Computed values

Compound & Symmetry & System & Functional & Formation enthalpy [eV] \\
\hline
InAl$_5$As$_3$Sb$_3$ & P3m1 & neutral Al$_{Sb}$ center (site 3 of 3), 36-atom cell, from the pure elements & GAM & 3.1 \\